Calculated properties

α-cristobalite SiO2(101) with 4.9 Q3 silanols per nm², etch step (*CH2)2(*O)SiF + HF(g) + H2O(g) → (*CH2)(*O)SiF2 + *CH3 + H2O(g) (HF breaking the Si-C back bond, with H2O as the proton's relay; CH2 in place of two of the site's O neighbours), 1.63 nm² surface cell by transition-state theory on r2SCAN+rVV10 (remark: this method missed its lab check on barriers) -> log10 of the rate constant of crossing the barrier in s⁻¹ (from the adsorbed state, 25 °C) -21.7, log10 of the rate constant of crossing the barrier in s⁻¹ (from the adsorbed state, 250 °C) -7.3, log10 of the rate constant of crossing the barrier in s⁻¹ (from the adsorbed state, 600 °C) 0.4
gas-phase reaction Ti(OMe)4 + HF → TiF(OMe)3 + MeOH by transition-state theory on ωB97M(2)//PBE0-D3(BJ) (remark: not checked against measurements; the reactants first form a complex; the barrier from the reactants' complex may be much higher) -> log10 of the rate per molecule in s⁻¹ under 100 Pa of the co-reactant (200 °C) 5.1, log10 of the rate per molecule in s⁻¹ under 100 Pa of the co-reactant (300 °C) 4.7, log10 of the rate per molecule in s⁻¹ under 100 Pa of the co-reactant (400 °C) 4.4
reaction cyclo[C(CF3)CHC(CF3)OSiHO]* → SiHOC(CF3)(CHC(CF3)(O))* on Rh(111) by harmonic transition-state theory on optB88-vdW//rev-vdW-DF2 (remark: the same calculation in rev-vdW-DF2 missed its lab check on barriers) -> log10 of the forward rate constant in s⁻¹ (200 °C) 7.0, log10 of the forward rate constant in s⁻¹ (300 °C) 8.1, log10 of the forward rate constant in s⁻¹ (400 °C) 8.8, log10 of the backward rate constant in s⁻¹ (300 °C) 11.7
gaseous Ir4F20 in the saturated vapor over solid Ir4F20, hypothetical molecular crystal built by substitution into the Rh analogue's structure, P21/c, 2 f.u. per primitive cell by rev-vdW-DF2 (remark: this method missed its lab check on differences between like compounds; melting and decomposition are ignored; the crystal's vibrations may need more k-points; this functional's sublimation energies depend on the pseudopotentials) -> mole fraction (at the temperature where the vapor pressure is 1 Torr) 1
the gas-phase dissociative ionization e⁻ + HfCp(NH2)2 → HfCp(NH2) + NH2⁺ + 2 e⁻ by r2SCAN-D4//ωB97X-D3(BJ) (remark: not checked against measurements) -> thermochemical threshold energy at 0 K 15.53 eV
gaseous SiH2F, name: fluorosilyl radical by ωB97M-V//ωB97X-D3(BJ) -> Si 3p share of the orbital emptied by vertical ionization 64 %, Si 3s share of the orbital emptied by vertical ionization 14 %, H 1s share of the orbital emptied by vertical ionization 10 %, F 2p share of the orbital emptied by vertical ionization 7 %, share of the orbital emptied by vertical ionization that lies outside the free atoms' occupied shells 5 %, root-mean-square radius of the orbital emptied by vertical ionization 1.5 Å
freestanding Hf0.5Zr0.5O2 membrane with (011) faces and 8 cation layers, derived from the polar oIII polymorph (Pca2_1), polar c axis, alternating Hf and Zr planes, 1×2 supercell, 3 F⁻ adsorbed on the positive surface and 3 O replaced by F on the negative surface per 75 Å² cell by r2SCAN+rVV10 (remark: not checked against measurements) -> spacing between cation layers 7 and 8 (counted from the polarization's positive face) 1.671 Å
the gas-phase dissociation SnH2(iPr) → SnH2 + iPr by B2GP-PLYP-D3(BJ)//ωB97X-D3(BJ) (remark: not checked against measurements) -> bond dissociation energy at 0 K 1.40 eV
gaseous SnH3(NEt2), name: (diethylamido)trihydridotin by ωB97X-D3(BJ) -> Hirshfeld charge on the Sn atom 0.42 e, least positive Hirshfeld charge on one lone H on the central Sn -0.10 e, most positive Hirshfeld charge on one lone H on the central Sn -0.09 e, Hirshfeld charge on the diethylamido ligand -0.14 e
amorphous Al2O3 bearing 7.2 fluorine atoms per square nanometer, Br atom (bonded to H, and to Al of the surface; donating an H bond to F) of intact adsorbed HBr, surface coverage 0.90 nm⁻² by PBEsol ΔSCF on r2SCAN+rVV10 geometries (remark: its lab check passed, but had no case like this; one small patch, and a learned potential made the glass; the surface is metastable, as it has a lower form; a bond of the surface opens) -> core-level Br 3d5/2 binding energy (from the vacuum level of the adsorbate-free surface, calibrated to one measured line) 76.99 eV
amorphous InGaZnO4, O atom (bonded to 1 Ga and 2 Zn; 3.62 Å from the defect) at interstitial H (charge -1; as a hydroxyl; nearest metals In at 2.6 Å, Zn at 2.6 Å, Ga at 2.7 Å, Ga at 2.8 Å and In at 3.0 Å) by DFT (r2SCAN) (remark: such values missed their lab check; a learned potential made the glass; metals trap two of the electrons, and in HSE06 such forms are almost never as stable as charge +1; includes a lasting rearrangement of the glass; the sign means little, as η is near 1) -> quadrupole coupling C_Q of ¹⁷O -3.34 MHz, field-gradient asymmetry η 0.93
halite-type AlN with erbium replacing 50% of the host cations, cell and ions relaxed to zero stress, single Al24Er24N48 SQS cell by HSE06 on r2SCAN+rVV10 geometries (remark: not checked against measurements; 4f levels left out) -> highest filled level relative to the wurtzite phase's (aligned at the anions) 0.65 eV, lowest empty level relative to the wurtzite phase's (aligned at the anions) -0.59 eV
the reaction Rh(C2H4)2(Cp)* → Rh(C2H4)(Cp)* + C2H4* on Si-terminated MnP-type RhSi(011) (axes b < a < c) by harmonic transition-state theory on optB88-vdW//rev-vdW-DF2 (remark: the same calculation in rev-vdW-DF2 missed its lab check on barriers) -> log10 of the forward rate constant in s⁻¹ (200 °C) 10.0, log10 of the forward rate constant in s⁻¹ (300 °C) 10.8, log10 of the forward rate constant in s⁻¹ (400 °C) 11.3, log10 of the backward rate constant in s⁻¹ (300 °C, per site at unit coverages) -3.6, log10 of the reaction probability per collision from the gas (300 °C) 0.0
a-Si3N4 surface bearing 4.3 NH2 groups and 4.3 NH groups per nm², reaction N-H* + Ru(acac)3 → N-Ru(acac)2* + Hacac (Ru(acac)3 = tris(acetylacetonato)ruthenium) at a full inhibitor layer of acetic acid (bound by AcOH + NH2* → C2H3O2* + NH3; 4.3 per nm²), less one molecule per cell,, at a gas pressure of 10 Pa, in a 1.16 nm² simulation cell by transition-state theory on r2SCAN+rVV10 (remark: not checked against measurements; from a constrained structure, not a true saddle; its edge-sharing tetrahedra may be unusually reactive; one patch of a glass that a learned potential made; the slab has a lower form; with estimated vibrations) -> log10 of the net rate per site in s⁻¹, ignoring competing reactions (150 °C) -21.9, log10 of the net rate per site in s⁻¹, ignoring competing reactions (250 °C) -18.5, log10 of the net rate per site in s⁻¹, ignoring competing reactions (350 °C) -16.1
polar orthorhombic (Pca21) HfO2 with Al on 6.25% of the cation sites and compensating vacancies on 1.56% of the O sites, stress-free, one quasi-random Hf30Al2O63 cell by DFT-LDA -> mean static permittivity (at fixed strain) 23.2, static permittivity along the long axis a (at fixed strain) 19.7, static permittivity along b (at fixed strain) 23.6, static permittivity along the polar axis c (at fixed strain) 26.3
bare monoclinic HfO2(001), ordered monolayer of the thiol C4H10S (R-SH → RS* + H*, R = butyl, H* on a surface anion), 2.53 molecules per nm², 2 per cell by rev-vdW-DF2 (remark: this kind of calculation missed its lab check; such changes were mostly too negative) -> change in work function on coating (the step in the vacuum level, with no band bending) -1.04 eV
hexagonal close-packed ruthenium metal, Co_{Ru} center by DFT (PBEsol) (remark: this method missed its lab check) -> lowest principal value of the elastic dipole (positive if it expands the crystal) -6.6 eV, middle principal value of the elastic dipole (positive if it expands the crystal) -6.1 eV, highest principal value of the elastic dipole (positive if it expands the crystal) -6.1 eV
an O vacancy with added NH near the interface of amorphous HfO2 on amorphous In2O3, 1.0 Å into the amorphous HfO2 from interface 1 by HISS (remark: one site in one model; a metastable level in HSE06; the passivant doesn't stay bonded at the defect; its depth differs with its charge; the same calculation in HSE06 missed its lab check) -> transition level above valence band of amorphous In2O3 (+3/+2) 2.18 eV
Ga2O3 in the amorphous phase, Ga atom (bonded to 5 O; 3.90 Å from the defect) at an O vacancy (charge 0; the missing O was bonded to 3 Ga; nearest metals Ga at 1.3 Å, Ga at 1.7 Å, Ga at 2.4 Å, Ga at 3.3 Å and Ga at 3.7 Å) by DFT (r2SCAN) (remark: not checked against measurements; a learned potential made the glass; with the core hole its sign may differ) -> initial-state Ga 1s binding-energy shift (relative to its element's mean in the defect-free film) -0.05 eV, initial-state Ga 1s binding-energy shift (relative to the same atom without the defect) 0.20 eV
initially unpassivated GaAs(110) with chlorine adsorbed to an areal density of 5.9 atoms/nm², reaction HCl(g) → Cl(surface) + 1/2 H2(g), 1.35 nm² surface cell by r2SCAN+rVV10 (remark: this method missed its lab check on metals; a rebuilt layer, which a real surface needn't reach) -> mean reaction energy (from zero up to this coverage) -1.05 eV
ditantalum silicide (Ta2Si) [I4/mcm] by RPBE + defect scattering theory (remark: not checked against measurements; spin-orbit coupling would change it) -> residual resistivity per at.% of excess Si (dilute limit, with Si on Ta's site as the compensating defect) 34.4 μΩ cm
Pca21-phase ZrO2 with Mo on 12.5% and vacancies on 6.25% of the cation sites, the vacancies compensating the dopant charge, cell and ions relaxed to zero stress, single Zr26Mo4O64 SQS cell by DFT (PBEsol) -> mean static permittivity (at fixed strain) 32.0, static permittivity along the long axis a (at fixed strain) 24.3, static permittivity along b (at fixed strain) 33.7, static permittivity along the polar axis c (at fixed strain) 38.0
splitting of chemisorbed HCHO into adsorbed CH2 and an oxygen adatom on Si-terminated Mo5Si3(110) by optB88-vdW//rev-vdW-DF2 (remark: the same calculation in rev-vdW-DF2 missed its lab check) -> activation barrier from the adsorbed reactant 1.03 eV, energy of the transition state relative to the gas-phase reactant -0.90 eV
amorphous phase of In-Ga-Zn-O with 2:1:1 cation stoichiometry, O atom (bonded to 1 In, 1 Ga and 1 Zn; 3.79 Å from the defect) at interstitial H (charge -1; as H on metal; nearest metals Ga at 1.8 Å, In at 2.0 Å, Zn at 2.5 Å, In at 3.1 Å and Ga at 3.2 Å) by HSE06 on r2SCAN geometries (remark: such values missed their lab check; a learned potential made the glass; usually not the lowest form at this charge) -> quadrupole coupling C_Q of ¹⁷O 5.05 MHz